{"formula": "Ir(111)-(2×2) with 0.25 ML of O in fcc sites", "case": "Cl atom (bonded to Si; one of 2 alike) of intact adsorbed SiMeCl3, coverage 0.98 per nm²", "xc": "RPBE ΔSCF on r²SCAN+rVV10 geometries", "remark": "its lab check passed, but had no case like this; at best metastable, as a reacted form is lower; the hole is probably overscreened in this small cell; a charge-transfer final state, so the main line may lie higher", "E_B(Cl 2p3/2) (E_F = 0, calibrated to one experimental line) [eV]": 200.07}
{"formula": "hydroxylated monoclinic HfO2(001), with 7.6 bridging OH per nm²", "case": "Cl atom (in ClHf; bonded to Hf) of the adsorbed product of the step O-H* + (O)2HfCl2* → (O)3HfCl* + HCl (earlier: HfCl4 binds at O-H and loses Cl as HCl, then the grafted group loses Cl as HCl to another O-H), coverage 0.95 per nm²", "xc": "PBEsol ΔSCF on r²SCAN+rVV10 geometries", "remark": "its lab check passed, but had no case like this; the product may have lower forms", "Cl 2p3/2 BE (vs. E_vac of the adsorbate-free surface, one-point calibration to experiment) [eV]": 203.56}